Computed values

crystal	space group	system	experiment	method	remark	result
K2NiF4-type Sr2SnO4	I4/mmm	(110) in-plane biaxial strain of +1.6%	-	r2SCAN	doubtful	hole mass (harmonic mean over directions) 1.440 m_e
Ba2BiSbO6	Fm-3m	+2.4% biaxial strain in the (001) plane, other dimensions held	-	r2SCAN	-	hole mass (harmonic mean over directions) 0.639 m_e; energy relative to the unstrained cell 16.58 meV/atom; mean in-plane stress, positive in tension 6.914 GPa
monoclinic GaAlO3	Cm	-	-	PBEsol	-	hole mass (harmonic mean over directions) 3.464 m_e
ZrTiO4	P-4m2	at 20 GPa	-	TPSS	-	hole mass (harmonic mean over directions) 1.125 m_e
HgBr	I4/mmm	+0.8% uniaxial strain along [100]	-	r2SCAN+D3(BJ)	doubtful	hole mass (harmonic mean over directions) 0.718 m_e
TaNbO5	P2/m	-0.75% biaxial strain in the (001) plane	-	PBEsol	doubtful	hole mass (harmonic mean over directions) 2.029 m_e
m-Li2ZrO3	-	-	-	RPBE	doubtful	hole mass (harmonic mean over directions) 1.500 m_e
BiSb5Se9	-	sheet, +2.4% uniaxial strain in its plane, at right angles to a shortest lattice vector, other dimensions held	-	WC	doubtful	hole mass (harmonic mean over directions) 0.653 m_e
orthorhombic ordered W0.75Mo0.25Se2	Pmm2	(010) in-plane biaxial strain of +1.5%	-	PBE	-	hole mass (harmonic mean over directions) 0.765 m_e
orthorhombic Ag2O3	Fdd2	uniaxial strain ε = +0.8% along [001]	-	PBE	-	hole mass (harmonic mean over directions) 3.405 m_e; energy relative to the unstrained cell 0.009 meV/atom; uniaxial stress, positive in tension 0.234 GPa
InS	-	freestanding sheet, uniaxially strained in-plane by +1.6%, normal to a shortest lattice vector	-	PBEsol+D3(BJ)	doubtful	hole mass (harmonic mean over directions) 3.205 m_e
monoclinic ordered Sn0.5Si0.5O2	Cc	-	-	PBEsol	doubtful	hole mass (harmonic mean over directions) 3.897 m_e
trigonal LaAgOSe	P3m1	-	-	r2SCAN	doubtful: the gap is so narrow that the bands may be inverted	hole mass (harmonic mean over directions) 0.248 m_e
orthorhombic NaTa3O8	Pmmn	-	-	PBE	doubtful	hole mass (harmonic mean over directions) 2.679 m_e
hexagonal ordered In0.5Ga0.5S	P-6m2	uniaxial strain ε = -1.5% along [1-100]	-	PBE+D3(BJ)	-	hole mass (harmonic mean over directions) 0.366 m_e; energy relative to the unstrained cell 1.477 meV/atom; uniaxial stress, positive in tension -1.210 GPa
GeSiO4	C2221	+1.2% shear strain between [010] and [100]	-	PBE	-	hole mass (harmonic mean over directions) 2.655 m_e; energy relative to the unstrained cell 0.165 meV/atom; shear stress 0.314 GPa
BeLa2Sb2S	P-6m2	-	-	r2SCAN	-	hole mass (harmonic mean over directions) 0.526 m_e
SnBiSbTe4	-	sheet	-	revTPSS	-	hole mass (harmonic mean over directions) 0.450 m_e
monoclinic BaSrHfZrO6	P2/m	-	-	RPBE	doubtful	hole mass (harmonic mean over directions) 1.410 m_e
trigonal ordered Ga0.25Al0.75N	P3m1	+3% (0001) biaxial strain, out-of-plane dimension fixed	-	mBJ	-	hole mass (harmonic mean over directions) 0.739 m_e
CdI2	-	freestanding sheet, biaxial strain ε∥ = +2%	-	r2SCAN	doubtful	hole mass (harmonic mean over directions) 0.666 m_e
wurtzite ZnO	P63mc	+2% uniaxial strain along [1-100]	unstrained ZnO (wurtzite, P63mc): hole mass = 0.59 m_e (single value)	PBE+U	-	hole mass (harmonic mean over directions) 0.597 m_e
SnZn2O3	P3m1	-	-	r2SCAN	doubtful: the gap is so narrow that the bands may be inverted	hole mass (harmonic mean over directions) 0.763 m_e
monoclinic ordered GaP0.5As0.5	Cm	-3% (100) biaxial strain, out-of-plane dimension fixed	-	r2SCAN	-	hole mass (harmonic mean over directions) 0.213 m_e; energy relative to the unstrained cell 26.52 meV/atom; mean in-plane stress, positive in tension -6.845 GPa
monoclinic InGa5N6	Cm	-	-	PBE+D3(BJ)	-	hole mass (harmonic mean over directions) 0.389 m_e
monoclinic ordered W0.5Mo0.5S2	Pm	(001) in-plane biaxial strain of +0.75%	-	LDA	-	hole mass (harmonic mean over directions) 0.634 m_e
rhombohedral Sc2InGa2N5	R-3m	-	-	LAK	-	hole mass (harmonic mean over directions) 0.747 m_e
tetragonal Zr2GeSiO8	I-4	(100) in-plane biaxial strain of +2%	-	GLLB-SC	-	hole mass (harmonic mean over directions) 1.727 m_e
rhombohedral ordered Ga1.5Al0.5O3	R3	(0001) in-plane biaxial strain of +0.8%	-	r2SCAN+D4	-	hole mass (harmonic mean over directions) 1.604 m_e; energy relative to the unstrained cell 2.068 meV/atom; mean in-plane stress, positive in tension 4.287 GPa
tetragonal ordered Hf0.5Zr0.5O2	I41/a	uniaxial strain ε = +1.6% along [001]	-	PBEsol	doubtful	hole mass (harmonic mean over directions) 1.276 m_e
tetragonal Sr2ZrTiO6	I4/m	-2.25% strain along the [110] axis, no transverse cell relaxation	-	PBEsol	doubtful	hole mass (harmonic mean over directions) 2.237 m_e
cubic BaTiO3	-	+1.8% [110]/[001] shear strain	-	LDA	doubtful	hole mass (harmonic mean over directions) 1.083 m_e